First-principles data

MoO$_2$Cl$_2$ adsorbed on GaAs(110) carrying a single OH on every top-layer Ga and a single H on every top-layer As, coverage 0.74 × 10¹⁴ cm⁻², molecular state by rev-vdW-DF2//r²SCAN+rVV10 (remark: not checked against measurements; the surface is metastable, as it has a lower form; at best metastable, as a reacted form is lower in r2SCAN+rVV10) -> adsorption energy (negative if bound) -1.10 eV
adsorption of PH$_3$ on fluorinated wurtzite ZnO(0001) carrying 5.6 bridging F per square nanometre, coverage 0.92 × 10¹⁴ cm⁻², molecular state by ωB97M-V//r²SCAN+rVV10 (remark: not checked against measurements; the slab has an unscreened polarization field; a bond of the surface opens) -> adsorption energy (negative if bound) -0.81 eV
NbBr$_5$ on Si-terminated NbSi$_2$(10$\bar{1}$2) with 16.9 Nb atoms per nm² preadsorbed, lateral cell area: 1.53 nm² by r²SCAN+rVV10//rev-vdW-DF2 (remark: the same calculation in rev-vdW-DF2 missed its lab check on clean surfaces; the surface itself rearranges; a bond is so stretched that an adsorbate may be little more than its pieces; the layer rearranges into a lower form than its reference; an adsorbed state may be short-lived; it may split as it lands; the layer is metastable) -> adsorption energy E$_{ads}$ (negative = bound) -7.30 eV
Mo(C$_6$H$_6$)$_2$ on clean monoclinic WO$_3$(001), coverage 0.92 × 10¹⁴ cm⁻², molecular state by rev-vdW-DF2//r²SCAN+rVV10 (remark: not checked against measurements; the gap nearly closes, so it's sensitive to the cell and method) -> adsorption energy (negative if bound) -1.90 eV
NH$_3$ on Ir(211) with 9.1 preadsorbed NH per nm², lateral cell area: 1.09 nm² by rev-vdW-DF2 (remark: this method missed its lab check on clean surfaces) -> adsorption energy E$_{ads}$ (negative = bound) -0.91 eV, ΔE$_{ads}$ relative to the clean surface (positive = weaker adsorption) 0.55 eV
SiHCl3 adsorbed on bare InP(110), coverage 0.68 per nm², intact by rev-vdW-DF2//r²SCAN+rVV10 (remark: the same calculation in r2SCAN+rVV10 missed its lab check; at best metastable, as a reacted form is lower in r2SCAN+rVV10) -> adsorption energy (negative if bound) -0.45 eV
NO on Mo(110) with 10.7 preadsorbed CO per nm², lateral cell area: 1.12 nm² by RPBE//rev-vdW-DF2 (remark: the same calculation in rev-vdW-DF2 missed its lab check on clean surfaces) -> adsorption energy E$_{ads}$ (negative = bound) -1.13 eV, ΔE$_{ads}$ relative to the clean surface (positive = weaker adsorption) 1.84 eV
Si$_2$H$_6$ on the Si-terminated (112) surface of tetragonal MoSi$_2$ bearing 4.0 PF$_3$ species per nm², lateral cell area: 1.24 nm² by rev-vdW-DF2 (remark: this method missed its lab check on clean surfaces; the surface itself rearranges; the layer rearranges into a lower form than its reference; an adsorbed state may be short-lived; the layer has a lower arrangement that the search missed; the search may have missed a lower arrangement of the layer) -> adsorption energy E$_{ads}$ (negative = bound) -0.51 eV, ΔE$_{ads}$ relative to the clean surface (positive = weaker adsorption) -0.12 eV
RhH(CO)$_4$ on Rh(111) with 7.9 preadsorbed CO per nm², lateral cell area: 1.01 nm² by optB88-vdW//rev-vdW-DF2 (remark: the same calculation in rev-vdW-DF2 missed its lab check on clean surfaces; a bond is so stretched that an adsorbate may be little more than its pieces; a ligand is bound by another atom than usual; a pose with a barely broken bond is lower; an adsorbed state may be short-lived) -> adsorption energy E$_{ads}$ (negative = bound) -2.61 eV
Al(CH3CH(CH2)CH3)2(dmap) adsorbed on Al-terminated Ni2Al3(10-11), dmap: 1-dimethylamino-2-propoxide by r²SCAN+rVV10//rev-vdW-DF2 (remark: the same calculation in rev-vdW-DF2 missed its lab check) -> adsorption energy E$_{ads}$ (negative = bound) -2.06 eV, formation energy relative to Al(s), CH$_4$(g), H$_2$O(g), NH$_3$(g) and H$_2$(g) 7.14 eV
single N atom adsorbed on an a-Ta$_2$O$_5$ slab bearing 4.7 OH per square nanometre, surface coverage 0.79 /nm² by r²SCAN+rVV10 (remark: not checked against measurements; one small patch, and a learned potential made the glass; the surface is metastable, as it has a lower form; a bond of the surface opens) -> adsorption energy (negative if bound) -1.52 eV, E(adsorbate/surface) − E(surface) − ½E(N$_2$) 3.27 eV
SiCl4 adsorbed on Ru/Si-terminated CsCl-type RuSi(110) precovered with 6.2 CO per nm², lateral cell area: 0.97 nm² by RPBE//rev-vdW-DF2 (remark: the same calculation in rev-vdW-DF2 missed its lab check on clean surfaces) -> adsorption energy E$_{ads}$ (negative = bound) 0.61 eV, ΔE$_{ads}$ relative to the clean surface (positive = weaker adsorption) 0.21 eV
H$_2$ on Al/Ir-terminated IrAl(110) with 7.8 preadsorbed Cl atoms/nm², lateral cell area: 1.02 nm² by optB88-vdW//rev-vdW-DF2 (remark: the same calculation in rev-vdW-DF2 missed its lab check on clean surfaces) -> adsorption energy E$_{ads}$ (negative = bound) -0.07 eV
HBr on an otherwise clean Ni(100) surface, coverage 1.04 × 10¹⁴ cm⁻², molecular state by vdW-DF2 (remark: the same calculation in r2SCAN+rVV10 missed its lab check; at best metastable, as a reacted form is lower in r2SCAN+rVV10) -> adsorption energy (negative if bound) -0.22 eV
Al(CH$_3$)$_3$ adsorbate on Ru(10$\bar{1}$5) with a preadsorbed Me-amd density of 2.4 nm⁻², 1.69 nm² cell, Me-amd: N,N'-dimethylacetamidinate by optB88-vdW//rev-vdW-DF2 (remark: the same calculation in rev-vdW-DF2 missed its lab check on clean surfaces; an adsorbed state may be short-lived; it may split as it lands) -> adsorption energy E$_{ads}$ (negative = bound) -2.01 eV
aniline adsorbed on bare tetragonal W2N(001), of the β-Mo2N type, coverage 0.68 × 10¹⁴ cm⁻², molecular state by rev-vdW-DF2 (remark: the same calculation in r2SCAN+rVV10 missed its lab check; the surface is metastable, as it has a lower form) -> adsorption energy (negative if bound) -3.10 eV